DFT results

| Crystal | Space group | Case | Theory | Result | measured |
|---|---|---|---|---|---|
| ZnIn2GeN4 | I-42m | carriers: electrons | a thermal average over PBEsol's bands (fitted to HSE06's) | electron conductivity effective mass (HSE06) 0.143 m_0 | - |
| Bi2SeS2 | R-3m | - | r²SCAN+rVV10 | bulk modulus K 35 GPa | - |
| sulvanite-type copper vanadium telluride | - | temperature: 600, bands: hse06, carriers: electrons, doping: 19 | strained cells' levels (r²SCAN, without spin-orbit coupling) | CBM deformation potential E$_{def}$ 1.2 eV | - |
| Al5AsP4 | Cmc21 | - | hybrid DFT (HSE06) | calculated minimum direct band gap 2.87 eV | - |
| Lu$_{2}$ScAlO$_{6}$ | P2$_{1}$/c, no. 14 | - | DFT (r2SCAN) | shear modulus G 106 GPa; Young's modulus E 270 GPa | - |
| silicon(IV) oxide | Fddd, no. 70 | no spin | DFT (r2SCAN) | formation energy per atom -2.89 eV/atom | SiO2 (low quartz (α-quartz), P3121): formation enthalpy -910.9 kJ/mol, or -3.147 eV/atom (298 K) |
| Cu3Ge2 | Pnma | - | DFT (r2SCAN) | net magnetic moment μ 0.00 μ_B/atom | - |
| germanium(IV) oxide | C2/m, no. 12 | - | hybrid DFT (HSE06) | net magnetic moment μ 0.00 μ_B/atom | - |